Simulation summary

Formula; Space group; Case; Method; Remark; Axial ¹⁹³Ir hyperfine coupling b (A∥ = a + 2b) [MHz]
bixbyite In2O3; Ia-3; Ir on In's site, charge +2, spin 1, on the In site with 6 O at a mean 2.18 Å, about Ci symmetry, nucleus: Ir with 6 O at 1.90 to 2.02 Å, part of the defect and with the most spin; HSE06; "transition-metal guests' couplings missed their lab check; the orbital term is left out, and may be large; the isotropic part lacks core polarization; in a test radical the isotropic part was over 25% off the all-electron value"; 10.5